Simulation summary

LAK on r²SCAN geometries gives a Ga atom (bonded to 5 O; 3.36 Å from the defect) at interstitial H (charge -1; as H on metal; nearest metals In at 1.8 Å, Ga at 2.7 Å, Ga at 2.7 Å, Zn at 2.8 Å and Zn at 2.9 Å) in amorphous InGaZnO_x (In/Ga/Zn molar ratio 1/3/2) (remark: such values missed their lab check; a learned potential made the glass; usually not the lowest form at this charge) a quadrupole coupling C_Q of ⁷¹Ga of 7.3 MHz.
LAK on r²SCAN geometries predicts that a Ga atom (bonded to 4 O; 3.24 Å from the defect) at interstitial H (charge -1; as a hydroxyl; nearest metals In at 2.6 Å, Zn at 2.6 Å, Ga at 3.0 Å, Ga at 3.0 Å and Ga at 3.1 Å) in low-density a-InGaZnO4 model with ρ = 5.24 g·cm⁻³ (remark: such values missed their lab check; a learned potential made the glass; metals trap two of the electrons, and in HSE06 such forms are almost never as stable as charge +1) has a quadrupole coupling C_Q of ⁷¹Ga of -21.3 MHz.
HSE06 on r²SCAN geometries predicts that a Ga atom (with a share of the trapped electrons; neighbours O at 1.90, 1.91 and 1.92 Å; nearest metal Ga at 2.41 Å; 1.71 Å from the defect) at an O vacancy holding one H (charge -1; as H on metal; the missing O was bonded to 3 Ga; nearest metals Ga at 1.7 Å, Ga at 1.9 Å, Ga at 2.3 Å, Ga at 3.4 Å and Ga at 3.6 Å) in amorphous Ga2O3 (remark: such values missed their lab check; a learned potential made the glass; metals trap two of the electrons, and in HSE06 such forms are almost never as stable as charge +1; the sign means little, as η is near 1) has a quadrupole coupling C_Q of ⁷¹Ga of 16.7 MHz and a field-gradient asymmetry η of 0.93.